Simulation summary

At the vdW-DF-C09 level, BaSrCa₂Pt [P2/m] shows a N(E) within ~0.4 eV of E_F of 0.703 states/eV per atom.